DFT results

Formula	Space group	measured	Method	Result
Rh₆SiB₂	Immm, orthorhombic	-	r²SCAN	CIELAB lightness L* 80; redness (a*) 0.00; CIE 1976 b* coordinate -1; C*ab 1
Bi₇O₆F₉	Aem2, orthorhombic	-	r²SCAN	mean Bader atomic volume of bismuth 18.4 Å^3; mean Bader atomic volume of oxygen 14.2 Å^3; mean Bader atomic volume of fluorine 14.6 Å^3
ScFe₂Al₁₀	Cmcm, orthorhombic	-	r²SCAN	resistivity–mean free path product along the worst axis 51.7 ×10⁻¹⁶ Ω m²
YRhSi₂	Cmcm, orthorhombic	-	r²SCAN	Y 4d contribution to N(EF) in states per eV per Y atom 0.59; Rh 4d contribution to N(EF) in states per eV per Rh atom 0.33; Si 3p contribution to N(EF) in states per eV per Si atom 0.27
LiTlZn₂O₄	I-42m, tetragonal	-	r²SCAN shifted to the HSE06 gap	refractive index extrapolated to infinite wavelength 2.15; optical dielectric constant 4.60; real refractive index (589 nm) 2.44; birefringence in the long-wavelength limit 0.010; birefringence Δn at 589 nm 0.013; absorption threshold for vertical transitions at α = 1 μm⁻¹ 1.85 eV
La₄MgCo	C2/c, monoclinic	-	r²SCAN	resistivity–mean free path product along the worst axis 36.6 ×10⁻¹⁶ Ω m²; spin polarization of the current 3 %
Mg₂NiRuGe₂	Ibam, orthorhombic	-	r²SCAN	average Bader charge of Mg 1.59 e; average Bader charge of Ni -0.47 e; average Bader charge of Ru -0.94 e; average Bader charge of Ge -0.88 e
Ca3MgSn12	P4/mmm	-	r²SCAN	volume 26.3 A^3/atom
Y2MnAl3	P63/mmc	-	r²SCAN	resistivity–mean free path product along the worst axis 22.6 ×10⁻¹⁶ Ω m²; spin polarization of the current 33 %
LaSb₂P	Pm, monoclinic	-	r²SCAN+rVV10	La 5d contribution to N(EF) in states per eV per La atom 0.003; La 4f contribution to N(EF) in states per eV per La atom 0.003; Sb 5s contribution to N(EF) in states per eV per Sb atom 0.002; Sb 5p contribution to N(EF) in states per eV per Sb atom 0.018; P 3p contribution to N(EF) in states per eV per P atom 0.001
Y₂Nb₄Al₃N₃	C2/c, monoclinic	-	r²SCAN	formation enthalpy -0.99 eV per atom
SrCa6Sn3N2	Cmmm	-	r²SCAN	percentage of solar radiation absorbed by an opaque slab 62 %; visible transmittance T_vis at a film thickness of 10 nm 35 %; hyperbolic window width 0.00 eV; average interband dielectric loss factor ε″ over the 800–2500 nm band 7.5
LaAu₄	I4/mmm, tetragonal	-	r²SCAN	absorption cross section per particle volume (C_abs/V) for a small sphere immersed in water, 400 to 700 nm 26 μm²/μm³; absorption cross section per particle volume (C_abs/V) for a small sphere immersed in water, 700 to 1350 nm 5.6 μm²/μm³
Bi₆Ti₃TeO₁₈	P1, triclinic	-	r²SCAN shifted to the HSE06 gap	absorption threshold for vertical transitions at α = 1 μm⁻¹ 3.98 eV; calculated absorption threshold measured from the band-gap energy 0.24 eV; absorption threshold for vertical transitions at α = 10 μm⁻¹ 4.49 eV; linear absorption coefficient (direct transitions, 589 nm) 0.00 per μm; ideal solar cell efficiency for a 0.5 μm thick absorber with direct absorption only 0.2 %
Cs₂MgPo₂	Ibam, orthorhombic	-	r²SCAN shifted to the HSE06 gap with spin–orbit coupling	calculated absorption threshold measured from the band-gap energy 0.10 eV; absorption threshold for vertical transitions at α = 10 μm⁻¹ 2.89 eV; linear absorption coefficient (direct transitions, 589 nm) 2.6 per μm; ideal solar cell efficiency for a 0.5 μm thick absorber with direct absorption only 21.4 %
La3NiRh2InSn2	Amm2	-	r²SCAN	Vzz(Ni) -1.97 ×10²¹ V/m²; Ni-site field-gradient asymmetry parameter 0.63; modulus of the nickel nuclear quadrupole coupling e²Qq/h 7.71 MHz; highest pure quadrupole resonance frequency of nickel 4.10 MHz; Vzz(Rh) 14.6 ×10²¹ V/m²; Rh-site field-gradient asymmetry parameter 0.24
Ta₄Rh₅In	P4/mmm, tetragonal	-	r²SCAN	reflectance dip wavelength 720 nm; dip reflectance 52 %
Cs₂PaMo₃O₁₂	R-3m, rhombohedral	-	r²SCAN	mean-field transition temperature TMF 158 K; Weiss temperature θW 158 K
YAgAl	C2/m	-	r²SCAN	density of states at the Fermi level 0.50 per eV per atom
RhPt₂Cu₈	C2/m, monoclinic	-	r²SCAN	absorptive part of the interband relative permittivity at 3 eV 11; absorptive part of the interband relative permittivity at 5 eV 5.2
Y₂Ru₃Al	P6₃/mmc, hexagonal	-	r²SCAN	average Bader charge of Y 1.55 e; average Bader charge of Ru -1.41 e; average Bader charge of Al 1.15 e
YScB₄	P6/mmm, hexagonal	-	r²SCAN	absorptive part of the interband relative permittivity at 3 eV 9.8; absorptive part of the interband relative permittivity at 5 eV 8.0
behierite (TaBO₄)	-	density = 7.86 g/cm³ (behierite)	r²SCAN	rigidity modulus 171 GPa; Young's modulus E 432 GPa; ν 0.26; theoretical density 8.00 g/cc; bulk modulus 295 GPa; A^U 0.73
(NH₄)₂PdCl₆	Fm-3m, cubic	-	r²SCAN+rVV10	average Bader charge of N -1.13 e; average Bader charge of H 0.49 e; average Bader charge of Pd 1.04 e; average Bader charge of Cl -0.45 e